First-principles data

| Compound | Symmetry | Theory | Result |
|---|---|---|---|
| rhombohedral Ba1 Cd1 Ni2 | R-3m | PBEsol+DMFT | largest paramagnetic-state d-shell local moment at long times 0.091 Bohr magnetons; largest instantaneous d-shell magnetic moment 0.907 Bohr magnetons; m*/m_band 1.387 |
| rhombohedral In5 N4 | R-3m | r²SCAN+D3(BJ) | crystal density 8.347 g/cm^3; ⟨d_NN⟩ 2.334 angstrom; lattice parameter a 3.306 angstrom; lattice constant c 39.73 angstrom; d_avg (In site to first-shell neighbours) 2.335 angstrom |